DFT results

[r²SCAN] Ti3IrPtIn3 in P-6, 193Ir Mössbauer spectrum: δ_IS (Ir, rel. to Ir metal) = 1.51 mm/s
[r²SCAN] Ca1 Ga1 In1 Ir1 in Cmc21, orthorhombic, 193Ir nuclear gamma resonance (NGR) spectrum: δ_IS (Ir, rel. to Ir metal) = 0.49 mm/s
[r²SCAN] Ca4 Ga12 Ir1 in Im-3m, cubic, 193Ir nuclear gamma resonance (NGR) spectrum: δ_IS (Ir, rel. to Ir metal) = -0.13 mm/s, quadrupole splitting ΔE_Q of Ir = 0.00 mm/s
[r²SCAN] Ir1 La3 Pt1 Rh1 Sn3 in P-6, hexagonal, 193Ir nuclear gamma resonance (NGR) spectrum: δ_IS (Ir, rel. to Ir metal) = 1.08 mm/s
[r²SCAN] Co1 Cr2 Ir1 in Pmm2, orthorhombic, 193Ir nuclear gamma resonance (NGR) spectrum: δ_IS (Ir, rel. to Ir metal) = 1.43 mm/s
[r²SCAN] Ir1 Mo1 Nb1 Zr1 in F-43m, cubic, 193Ir nuclear gamma resonance (NGR) spectrum: δ_IS (Ir, rel. to Ir metal) = 1.44 mm/s, quadrupole splitting ΔE_Q of Ir = 0.00 mm/s
[r²SCAN] TiIrCuSn in F-43m, 193Ir Mössbauer spectrum: δ_IS (Ir, rel. to Ir metal) = 0.40 mm/s, quadrupole splitting ΔE_Q of Ir = 0.00 mm/s
[r²SCAN] Ca2 Cu1 Ir1 N2 in Pmmm, orthorhombic, 193Ir nuclear gamma resonance (NGR) spectrum: δ_IS (Ir, rel. to Ir metal) = 1.96 mm/s